According to rev-vdW-DF2, one copper atom incorporated on the zirconium sublattice of ZrSi2 at 4.3 Å below the silicon-terminated (021) face (axes c < a < b, Cu relaxes off the site) has a Cu height above the topmost atoms of the clean surface of -4.19 Å, a deviation of the copper atom from the regular lattice position of 0.80 Å, a nearest-neighbor Cu–Si distance of 2.35 Å, an AIM atomic charge q_Cu of -0.12 e and a Δr_max (host atoms) of 0.22 Å.

According to rev-vdW-DF2, the CoSi(100) slab with one Cu atom substituted at the Co site 4.3 Å below its Co/Si-terminated surface has a Cu height above the topmost atoms of the clean surface of -4.35 Å, a deviation of the copper atom from the regular lattice position of 0.02 Å, a nearest-neighbor Cu–Si distance of 2.39 Å, a nearest-neighbor Cu–Co distance of 2.64 Å, an AIM atomic charge q_Cu of -0.14 e and a Δr_max (host atoms) of 0.09 Å.

According to rev-vdW-DF2, Cu in place of one Mo atom 2.3 Å below the stepped Mo(321) surface has a Cu height above the topmost atoms of the clean surface of -2.40 Å, a deviation of the copper atom from the regular lattice position of 0.07 Å, a nearest-neighbor Cu–Mo distance of 2.70 Å, an AIM atomic charge q_Cu of -0.27 e and a Δr_max (host atoms) of 0.16 Å.

According to rev-vdW-DF2, Cu in place of one Al atom 2.4 Å below the Al(111) surface has a Cu height above the topmost atoms of the clean surface of -2.41 Å, a deviation of the copper atom from the regular lattice position of 0.02 Å, a nearest-neighbor Cu–Al distance of 2.78 Å, an AIM atomic charge q_Cu of -0.72 e and a Δr_max (host atoms) of 0.05 Å.